Computed values

Mg-Rh-Pd-Ga compound MgRhPdGa in F-43m by optB88-vdW => DOS near EF (about ±0.4 eV) 0.384 states/eV per atom
In₃P₂Sb in Cm by DFT (PBEsol) => calculated HOMO-LUMO energy gap ΔEHL 0.000 eV